Computed values

GaNaTe2 in No. 140 | G0W0 from r²SCAN (with r²SCAN's spin-orbit coupling added) | theoretical direct bandgap Eg,dir (G0W0 with SOC) 1.47 eV | theoretical ΔEg (direct minus fundamental, SOC-corrected G0W0) 0.30 eV
DyRbSe4 in No. 125 | r²SCAN+rVV10 | average volume per atom 27.6 Å³/atom
Mg12Nd in No. 139 | DFT (r2SCAN) | bulk modulus B0 41 GPa
FeB-type HfSi, neutral Hf monovacancy (V_{Hf}), Hf-rich chemical potentials | DFT (r2SCAN) | E_f 3.65 eV